With HSE06, we obtain for Y-site Bi in cubic Y2O3 (charge -3, spin 1/2, on the Y site with 6 O at a mean 2.28 Å, about C1 symmetry, nucleus: Y with 6 O at 2.13 to 2.48 Å, 3.28 Å from the atom with the most spin) (remark: this charge is never the stable one; the isotropic part lacks core polarization) a principal ⁸⁹Y hyperfine value (smallest in size) of -12.4 MHz, a principal ⁸⁹Y hyperfine value (middle in size) of -12.9 MHz and a principal ⁸⁹Y hyperfine value (largest in size) of -19.2 MHz.

With HSE06, we obtain for Ta on Hf's site next to Y on Zr's site in HfZrO4 (Pc) (polar orthorhombic phase, Hf and Zr in alternate (001) planes, charge -1, spin 1/2, about C1 symmetry, nucleus: Y with 7 O at 2.19 to 2.37 Å, part of the defect, 3.71 Å from the atom with the most spin) (remark: hardly checked against measurements for such a metal; the isotropic part lacks core polarization) a principal ⁸⁹Y hyperfine value (smallest in size) of -0.01 MHz, a principal ⁸⁹Y hyperfine value (middle in size) of 0.04 MHz and a principal ⁸⁹Y hyperfine value (largest in size) of -0.26 MHz.

Calculations on the Y–Zn complex (Y_Al–Zn_Al) in corundum (Al2O3) (charge 0, spin 1/2, about C1 symmetry, nucleus: Y with 8 O at 2.07 to 3.04 Å, part of the defect, 4.19 Å from the atom with the most spin) with HSE06 (remark: the isotropic part lacks core polarization) yield a principal ⁸⁹Y hyperfine value (smallest in size) of -5.16 MHz, a principal ⁸⁹Y hyperfine value (middle in size) of -5.20 MHz and a principal ⁸⁹Y hyperfine value (largest in size) of -13.0 MHz.

Calculations on Y on C's site in C (Fd-3m) (charge +2, spin 3/2, about C3v symmetry, nucleus: Y with 12 C at 2.00 to 2.61 Å, part of the defect, 2.0 Å from the atom with the most spin) with HSE06 (remark: hardly checked against measurements for such a metal; the ground state is unsure; the orbital term is left out, and may be large; the isotropic part lacks core polarization) yield a principal ⁸⁹Y hyperfine value (smallest in size) of -179 MHz, a principal ⁸⁹Y hyperfine value (middle in size) of -193 MHz and a principal ⁸⁹Y hyperfine value (largest in size) of -193 MHz.